Simulation summary

DFT-r2SCAN predicts that Y4AgAl12 (space group Im-3m) has an EFG Vzz (Y) of 4.83 ×10²¹ V/m², an EFG asymmetry (Y) of 0.00 and an EFG Vzz (Ag) of 0.00 ×10²¹ V/m². DFT-r2SCAN gives Ba(ClO4)2·3H2O (space group P63/m) an EFG Vzz (Ba) of -10.7 ×10²¹ V/m², an EFG asymmetry (Ba) of 0.00, a Ba quadrupolar coupling constant CQ (absolute value) of 61.0 MHz, a frequency of the uppermost Ba NQR line of 30.5 MHz, an EFG Vzz (Cl) of 0.019 ×10²¹ V/m² and an EFG asymmetry (Cl) of 0.00. DFT-r2SCAN gives IrGe2 (space group Pnnm) an EFG Vzz (Ge) of -13.5 ×10²¹ V/m², an EFG asymmetry (Ge) of 0.04, a Ge quadrupolar coupling constant CQ (absolute value) of 63.8 MHz and a frequency of the uppermost Ge NQR line of 10.6 MHz. DFT-r2SCAN gives ordered Zn2In0.5Ga0.5 (space group F-43m) an EFG Vzz (Zn) of -3.10 ×10²¹ V/m², an EFG asymmetry (Zn) of 0.00, a Zn quadrupolar coupling constant CQ (absolute value) of 9.16 MHz, a frequency of the uppermost Zn NQR line of 2.75 MHz, an EFG Vzz (In) of 0.00 ×10²¹ V/m² and an EFG Vzz (Ga) of 0.00 ×10²¹ V/m². DFT-r2SCAN predicts that Ti2InC (space group R3m) has an EFG Vzz (In) of -22.5 ×10²¹ V/m², an EFG asymmetry (In) of 0.00, an In quadrupolar coupling constant CQ (absolute value) of 421 MHz, a frequency of the uppermost In NQR line of 70.1 MHz, an EFG Vzz (C) of 0.31 ×10²¹ V/m² and an EFG asymmetry (C) of 0.00. DFT-r2SCAN predicts that Ba2Mg3InGe4 (space group P-4m2) has an EFG Vzz (Ba) of -1.91 ×10²¹ V/m², an EFG asymmetry (Ba) of 0.72, a Ba quadrupolar coupling constant CQ (absolute value) of 10.9 MHz, a frequency of the uppermost Ba NQR line of 5.89 MHz, an EFG Vzz (In) of -1.11 ×10²¹ V/m² and an EFG asymmetry (In) of 0.00. DFT-r2SCAN gives ordered ZrTe0.5Se0.5 (space group P4mm) an EFG Vzz (Te) of 16.2 ×10²¹ V/m², an EFG asymmetry (Te) of 0.00, an EFG Vzz (Se) of 1.83 ×10²¹ V/m² and an EFG asymmetry (Se) of 0.00. DFT-r2SCAN predicts that Pr2MoC2 (space group P42/mnm) has an EFG Vzz (Mo) of -7.81 ×10²¹ V/m², an EFG asymmetry (Mo) of 0.61, a Mo quadrupolar coupling constant CQ (absolute value) of 4.16 MHz and a frequency of the uppermost Mo NQR line of 1.17 MHz. DFT-r2SCAN predicts that LaIrCN (space group P4/nmm) has an EFG Vzz (N) of 1.95 ×10²¹ V/m², an EFG asymmetry (N) of 0.00, a N quadrupolar coupling constant CQ (absolute value) of 0.966 MHz and a frequency of the uppermost N NQR line of 0.725 MHz. DFT-r2SCAN gives La2Ni2Ga3 (space group C2/m) an EFG Vzz (La) of 19.6 ×10²¹ V/m², an EFG asymmetry (La) of 0.95, a La quadrupolar coupling constant CQ (absolute value) of 97.8 MHz, a frequency of the uppermost La NQR line of 18.9 MHz, an EFG Vzz (Ni) of 2.66 ×10²¹ V/m² and an EFG asymmetry (Ni) of 0.19. r2SCAN+U predicts that YNi3Co4O12 (space group Im-3) has an EFG Vzz (Co) of -1.34 ×10²¹ V/m², an EFG asymmetry (Co) of 0.61, a Co quadrupolar coupling constant CQ (absolute value) of 13.6 MHz, a frequency of the uppermost Co NQR line of 2.80 MHz, an EFG Vzz (O) of -11.2 ×10²¹ V/m² and an EFG asymmetry (O) of 0.06. DFT-r2SCAN gives Sr2MgPd2Zn (space group Ibam) an EFG Vzz (Zn) of -0.71 ×10²¹ V/m², an EFG asymmetry (Zn) of 0.19, a Zn quadrupolar coupling constant CQ (absolute value) of 2.09 MHz and a frequency of the uppermost Zn NQR line of 0.623 MHz.